Crystal & Space group & experimental value & Method & Polycrystalline longitudinal sound velocity [km s⁻¹] & Polycrystalline transverse sound velocity [km s⁻¹] & Elastic Debye temperature [K] \\
\hline
CsFe$_{4}$Te$_{4}$ & Cmmm & - & r²SCAN, from the elastic constants & 2.55 & 1.46 & 149 \\
LaAcAl$_{2}$O$_{6}$ & P4/mmm & - & r²SCAN, from the elastic constants & 7.15 & 4.25 & 623 \\
TlBi$_{3}$Te$_{2}$I$_{6}$ & C2 & - & r²SCAN+rVV10, from the elastic constants & 1.75 & 0.95 & 89 \\
FeSbO4 & Cmmm & - & r²SCAN+U, from the elastic constants & 7.53 & 4.14 & 601 \\
Rb$_{4}$Cu$_{2}$HgO$_{4}$ & C2/m & - & r²SCAN+U, from the elastic constants & 2.97 & 1.51 & 176 \\
RaNiO$_{3}$ & P6$_{3}$/mmc & - & r²SCAN, from the elastic constants & 4.21 & 2.06 & 268 \\
Mg4CdS5 & R-3m & - & r²SCAN, from the elastic constants & 6.65 & 3.91 & 491 \\
zinc-blende AlP & F-43m & Debye temperature 687 K (300 K) & r²SCAN+rVV10, from the elastic constants & 8.24 & 4.66 & 560 \\
Cs$_{5}$RbIn$_{2}$Bi$_{2}$As$_{2}$ & C2/m & - & r²SCAN+rVV10, from the elastic constants & 2.10 & 1.13 & 106 \\
AcTaO$_{4}$ & P2$_{1}$/c & - & r²SCAN, from the elastic constants & 4.62 & 2.36 & 325 \\
CsScBr$_{4}$ & P2$_{1}$/c & - & r²SCAN, from the elastic constants & 2.02 & 1.19 & 114 \\
CuPd$_{3}$O$_{4}$ & Pmna & - & r²SCAN+rVV10, from the elastic constants & 5.49 & 2.24 & 315 \\
antifluorite Li$_{2}$O & - & - & r²SCAN, from the elastic constants & 9.53 & 6.05 & 987 \\
ScAsS$_{3}$ & Pnma & - & r²SCAN+rVV10, from the elastic constants & 3.90 & 2.62 & 292 \\